DFT results

compound, system, functional, remark, ²H C_Q [MHz], asymmetry parameter η of the electric field gradient tensor
low-density amorphous InGaZnO₄ (5.53 g/cm³), "H atom (neighbours Zn at 1.55 Å (which has 2 O), Zn at 1.81 Å (4 O); nearest O at 2.56 and 2.56 Å) at an O vacancy holding two H (charge 0; as two H on metals; the missing O was bonded to 3 In and 1 Ga; nearest metals Ga at 1.9 Å, In at 2.3 Å, In at 2.4 Å, In at 2.8 Å and Zn at 3.3 Å)", LAK on r2SCAN geometries, "such values missed their lab check, which had only other elements; a learned potential made the glass; includes a lasting rearrangement of the glass", 0.078, 0.27
"amorphous multicomponent oxide with In, Ga and Zn cations in a mole ratio of 4:1:1", "H atom (neighbours Ga at 1.69 Å (which has 3 O), In at 2.08 Å (5 O); nearest O at 2.53 and 2.65 Å) at an O vacancy holding one H (charge +1; as H on metal; the missing O was bonded to 2 In, 1 Ga and 1 Zn; nearest metals Ga at 1.6 Å, Zn at 2.1 Å, In at 2.4 Å, In at 2.5 Å and Ga at 3.2 Å)", HSE06 on r2SCAN geometries, "such values missed their lab check, which had only other elements; a learned potential made the glass", 0.043, 0.65
"amorphous multicomponent oxide with In, Ga and Zn cations in a mole ratio of 2:1:3", "H atom (neighbours In at 1.95 Å (which has 5 O), In at 1.98 Å (5 O); nearest O at 2.59 and 2.63 Å) at an O vacancy holding one H (charge +1; as H on metal; the missing O was bonded to 3 In and 1 Zn; nearest metals In at 2.0 Å, In at 2.1 Å, Zn at 2.5 Å, In at 2.6 Å and Zn at 3.2 Å)", r2SCAN, "such values missed their lab check, which had only other elements; a learned potential made the glass", 0.055, 0.07
"amorphous multicomponent oxide with In, Ga and Zn cations in a mole ratio of 1:2:1", "H atom (of a hydroxyl; nearest O at 1.003 and 1.59 Å; its O has Ga at 1.99 Å (which has 5 O), Zn at 2.25 Å (4 O), In at 2.28 Å (6 O)) at interstitial H (charge +1; as a hydroxyl; nearest metals Zn at 2.3 Å, In at 2.4 Å, Ga at 2.6 Å, In at 2.6 Å and Ga at 2.8 Å)", r2SCAN, "such values missed their lab check, which had only other elements; a learned potential made the glass", 0.180, 0.04